Calculated properties

1. reaction Co(CO)3(NO)* → Co(CO)3* + NO* on Si-terminated CoSi2(111) precovered with 3.6 CO per nm², periodic surface cell of 1.12 square nanometres: r2SCAN+rVV10//rev-vdW-DF2 (remark: the same calculation in rev-vdW-DF2 missed its lab check on clean surfaces' barriers; the path may rise further; only an estimate, as no saddle converged) activation barrier from the adsorbed reactant 0.94 eV, energy of the transition state relative to the gas-phase reactant 0.43 eV